[rev-vdW-DF2] CCHCHCO(a) → CHCHC(a) + CO(a) on the ruthenium (10-11) surface (remark: this method missed its lab check): activation barrier from the adsorbed reactant = 0.79 eV
[optB88-vdW//rev-vdW-DF2] CCCHCHCC* dissociation into CCHCHCC* and C* on Mo(321) (remark: the same calculation in rev-vdW-DF2 missed its lab check): activation barrier from the adsorbed reactant = 1.00 eV